Calculated properties

DFT-PBEsol run on fcc platinum, neutral N at an interstitial site, periodic cell with 27 atoms finished: greatest distance moved by any host atom = 0.183 Å